Compound  Case  Method  Remark  Harmonic wavenumber [1/cm]
hydroxylated (101) face of α-cristobalite SiO$_{2}$ with 4.9 OH nm⁻² present as single silanols  loss peak (mostly the O-H stretch of weakly hydrogen-bonded OH bonded to Si; the lower in wavenumber of 2 such) in the infrared difference spectrum (after less before, reacting groups only, field normal to the surface, 20 cm-1 line width) of the step Al-O-H* + HfCl4 → Al-O-HfCl3* + HCl (earlier: AlMe3 monomer binds at O-H and loses Me as CH4, then H2O replaces the grafted group's Me with OH, releasing CH4 (twice)), lateral cell size 1.6 nm²  r2SCAN+rVV10  such values missed their lab check in r2SCAN+rVV10; the product may have lower forms  3705